Q: What does r²SCAN give for CuAsOSe (#4) (remark: without LO-TO splitting)?
A: The highest phonon wavenumber at q = 0 (without LO–TO splitting) is 760 cm^-1.

Task: estimate the HSE06+SOC result for holes in coloradoite (mercury(II) telluride).
Answer: absolute Seebeck coefficient S(T = 300 K) at doping level N = 1e+18 cm⁻³ -22 μV K⁻¹, absolute Seebeck coefficient S(T = 300 K) at doping level N = 1e+19 cm⁻³ 160 μV K⁻¹ and absolute Seebeck coefficient S(T = 300 K) at doping level N = 1e+20 cm⁻³ 78 μV K⁻¹

Task: estimate the HSE result for the inner-shell 3d5/2 electrons of Te atoms in MgCdTe2 (#122).
Answer: BE relative to the VBM 568.55 eV

Q: What does HSE06+SOC give for holes in BiScSe3 (#11)?
A: The absolute Seebeck coefficient S(T = 300 K) at doping level N = 1e+18 cm⁻³ is 471 μV K⁻¹, the absolute Seebeck coefficient S(T = 300 K) at doping level N = 1e+19 cm⁻³ is 274 μV K⁻¹, the absolute Seebeck coefficient S(T = 300 K) at doping level N = 1e+20 cm⁻³ is 91 μV K⁻¹ and the absolute Seebeck coefficient S(T = 300 K) at doping level N = 1e+21 cm⁻³ is 25 μV K⁻¹.